## HgGa4As4Se in Imm2, temperature: 600, bands: hse06, carriers: electrons, doping: 19
phonons at Γ and the response to a field (r²SCAN+rVV10) results
εs (AMSET input): 15.0
effective POP energy: 22 meV

## Cd2SiS4 in I-4, temperature: 600, bands: hse06, carriers: electrons, doping: 19
phonons at Γ and the response to a field (r²SCAN) results
εs (AMSET input): 8.8
effective POP energy: 30 meV

## CuMgInTe3 in Cm
phonons at Γ and the response to a field (r²SCAN) results
εs (AMSET input): 10.9
effective POP energy: 23 meV

## Ge1 Li2 Te4 Zn1 in I-4, No. 82
phonons at Γ and the response to a field (r²SCAN+rVV10) results
εs (AMSET input): 9.2
effective POP energy: 25 meV